Within GFN1-xTB (tight binding), Ga2AlAs3 (P3m1, #156) (remark: without LO-TO splitting) is found to have a highest Γ-point phonon frequency of 344 cm^-1. Cs2NaSbBr6 (Fm-3m, #225) was studied in sX-LDA, where its calculated min. direct gap equals 3.060 eV.